First-principles data

Ni2AuGa (P4/mmm), neutral Au vacancy, 32-atom cell, from the pure elements
functional: r2SCAN+rVV10
defect formation energy: 1.72 eV

Au₈In intermetallic (C2/m, no. 12), (1 0 0)-oriented surface, t_film = 12.9 Å
functional: DFT (r2SCAN)
remark: doubtful
density of states within about 0.2 eV of the Fermi level: 0.314 states/eV per atom

AgGa₆Sn intermetallic (P4/mmm, no. 123), gold at the silver position, 1 of 4 replaced
functional: hybrid DFT (HSE06)
remark: doubtful: it includes the strain energy of another functional's geometry
substitution energy: -0.29 eV

Ag5AuO4 (C2/m)
functional: DFT (PBEsol)
density of states within about 0.4 eV of the Fermi level: 0.513 states/eV per atom
energy of mixing from Ag3O2 and Au3O2 in the R-3m structure: -10.69 meV/atom